Computed values

| compound | symmetry | functional | result |
|---|---|---|---|
| C11H16N3O8P | P-1 | r²SCAN+rVV10 | shortest H–O bond length 0.98 Å; shortest C–H bond length 1.08 Å; shortest O–N bond length 1.22 Å; shortest C–O bond length 1.24 Å; distance between nearest carbon atoms 1.37 Å; shortest C–P bond length 1.79 Å |
| fresnoite-type (NH4)2V3O8 | - | r²SCAN+U+rVV10 | ab-plane hole mass 5.8 m_e |
| Ni9IrGe2 | P4/mmm, No. 123 | r2SCAN | real part of the dielectric constant at a wavelength of 633 nm -13; ε2 at 633 nm 25 |
| Zn2Al | I4/mmm, No. 139 | r2SCAN | magnitude of the Al quadrupole coupling constant 2.29 MHz; highest-frequency Al NQR line 0.686 MHz |
| K5LaO4 | Immm, No. 71 | HSE06 | calculated minimum vertical gap between the valence and conduction bands 3.08 eV; calculated electronic band gap Eg with SOC included 2.87 eV |
| Rb6AuI3Br2 | C2/m | r²SCAN+rVV10 | average QTAIM atomic volume of Rb 30.2 Å^3; average QTAIM atomic volume of Au 54.1 Å^3; average QTAIM atomic volume of I 62.8 Å^3; average QTAIM atomic volume of Br 50.1 Å^3 |
| ScHfFeRu | F-43m, No. 216 | r2SCAN | imaginary part of the dielectric constant due to interband transitions at 0.5 eV 28; imaginary part of the dielectric constant due to interband transitions at 0.75 eV 22; imaginary part of the dielectric constant due to interband transitions at 1 eV 25; imaginary part of the dielectric constant due to interband transitions at 1.25 eV 28; imaginary part of the dielectric constant due to interband transitions at 1.5 eV 27; imaginary part of the dielectric constant due to interband transitions at 2 eV 21 |
| C4H10N2O | P2_1/c, No. 14 | r²SCAN+rVV10 | hole effective mass at 2 degrees from the crystallographic a direction 12 m_e; effective hole mass parallel to b 30 m_e |